DFT results

Calculations on Se substituting for O (4-fold site) in La2Ni2O5 (space group C2/c) (1 in 20) with HISS yield a theoretical widest gap near the Fermi level of 3.407 eV, a theoretical gap between filled and empty levels of 3.407 eV, a net spin moment of the cell of 8 μB and a largest spin moment on one atom of 1.733 μB.
With HSEsol, we obtain for a (0001)-oriented slab of lanthanum tribromide (LaBr<sub>3</sub>) (thickness of about 11 Å, with substitution of the outermost Br by Cl) a theoretical band gap of 4.43 eV.
With PBEsol, we obtain for the neutral point defect V<sub>Pb</sub> (site 2 of 4) in ordered PbS<sub>0.125</sub>Se<sub>0.875</sub> (space group Pmmm, #47) (relative to the pure elements, supercell of 32 atoms) (remark: doubtful) a defect formation energy of 2.00 eV.
Calculations on the point defect O<sub>N</sub> (site 3 of 3) in Ti<sub>2</sub>Nb<sub>2</sub>CN<sub>3</sub> (space group P4mm, #99) (substitution level 1/12) with r2SCAN yield a substitution energy of -1.20 eV.
With r2SCAN, we obtain for the neutral point defect V<sub>Sn</sub> (site 1 of 2) in ordered Sr<sub>0.5</sub>Ca<sub>0.5</sub>SnTe<sub>2</sub> (space group P2/m, #10) (relative to the pure elements, supercell of 32 atoms) a defect formation energy of 1.51 eV.
With optPBE-vdW, we obtain for the (100) surface of Mg3Au2Zn2 (space group Cmmm) (10.1 Å film) a theoretical band gap of 0.00 eV.
Calculations on CuAg<sub>3</sub>In<sub>4</sub>Te<sub>8</sub> (space group Cm, #8) with PBEsol yield an energy of formation of -0.17 eV per atom.
With HSE12, we obtain for a (010)-oriented surface of Cs<sub>2</sub>BaI<sub>4</sub> (space group C2/m, #12) (10.1 Å thick film) (remark: doubtful: it includes the strain energy of another functional's geometry) a surface energy of 0.17 J/m².
With HSE06+D3(BJ), we obtain for a neutral In vacancy (next to 1 In and 3 Se) in InGaSe2 (space group P-6m2) (48-atom cell) (remark: doubtful) a theoretical widest gap near the Fermi level of 0.355 eV, a net spin moment of the cell of 0.500 μB and a largest spin moment on one atom of 0.036 μB.
With optPBE-vdW, we obtain for the (11-20) surface of RuCo3 (space group P-6m2) (3.8 Å film) a density of states within about 0.2 eV of the Fermi level of 1.300 states/eV per atom, a spin polarisation near the Fermi level of -44.18 % and a largest spin moment on one atom of 1.803 μB.
With PET-OMat-S (machine-learned potential), we obtain for LaNi<sub>4</sub>In<sub>6</sub> (space group I-42m, #121) a lowest optical phonon at the zone centre (negative if imaginary) of 48.70 cm⁻¹.
With r2SCAN, we obtain for a (11-20)-oriented surface of Hf<sub>2</sub>CSn (space group R3m, #160) (9.9 Å thick film) a surface energy of 2.13 J/m².